Computed values

compound	space group	system	theory	result
intermetallic Sr₂CaAg₂	No. 127	neutral Ag self-interstitial (Agᵢ), supercell of 30 atoms	HSE06	DOS within ~0.4 eV of EF 0.557 states/eV per atom
lithium strontium arsenide (Li₄SrAs₂)	No. 166	-	PBEsol	orientationally averaged effective hole mass (harmonic average) 0.340 mₑ; isotropic shear modulus μ (Hill approximation) 33.92 GPa; aggregate Young's modulus Y (VRH) 79.06 GPa; elastic tensor component C11 96.94 GPa; elastic tensor component C12 16.57 GPa